Simulation summary

Task: estimate the DD-PBE0 on HSE06 geometries result for a nitrogen vacancy defect in wurtzite aluminum nitride (No. 186) (charge +2, spin 1/2, about C3v symmetry, nucleus: Al with 4 N at 1.87 to 1.92 Å, 2.97 Å from the atom with the most spin, mean of 6 alike) (remark: rough, as it's sensitive to the k-mesh; the isotropic part lacks core polarization).
Answer: ²⁷Al isotropic hyperfine coupling constant 7.33 MHz and ²⁷Al dipolar hyperfine coupling b (A∥ = a_iso + 2b) 0.51 MHz

Q: What does hybrid DFT (HSE06) give for the complex formed by an oxygen vacancy defect and nitrogen at the oxygen position in alpha-alumina (No. 167) (charge +2, spin 1/2, about C1 symmetry, nucleus: Al with 4 O at 1.80 to 1.92 Å and 1 N at 1.92 Å, 1.92 Å from the atom with the most spin) (remark: the isotropic part lacks core polarization)?
A: The ²⁷Al isotropic hyperfine coupling constant is -19.9 MHz and the ²⁷Al dipolar hyperfine coupling b (A∥ = a_iso + 2b) is 1.29 MHz.